{"formula": "Rb3Co2H9", "sg": "C2/m", "xc": "r2SCAN meta-GGA", "magnetic moment per atom [μB/atom]": 0.0}
{"formula": "In4Pt2Li", "sg": "P4/mmm", "xc": "r2SCAN meta-GGA", "magnetic moment per atom [μB/atom]": 0.0}
{"formula": "Li15Cu8As6", "sg": "R-3m", "xc": "BEEF-vdW", "magnetic moment per atom [μB/atom]": 0.0}
{"formula": "Ti2CCl2", "sg": "P-3m1", "xc": "r²SCAN+rVV10", "magnetic moment per atom [μB/atom]": 0.0}
{"formula": "PbCaClF3", "sg": "P4/nmm", "xc": "vdW-DF3-opt2", "magnetic moment per atom [μB/atom]": 0.0}
{"formula": "CdBi2O4", "sg": "C2/m", "xc": "r²SCAN+D4", "magnetic moment per atom [μB/atom]": 0.0}
{"formula": "InCsTe2", "sg": "I4/mcm", "xc": "r²SCAN+rVV10", "magnetic moment per atom [μB/atom]": 0.0}
{"formula": "Pb2CaP2", "sg": "P63/mmc", "xc": "r²SCAN+rVV10", "magnetic moment per atom [μB/atom]": 0.0}